HSE06+D3 gives orthorhombic silicon disulfide (uniaxially strained by +1% along [001]) a computed direct gap E$_{g}$,dir of 4.507 eV, a strain energy of 1.031 meV per atom and a σ (uniaxial, tension positive) of 1.308 GPa.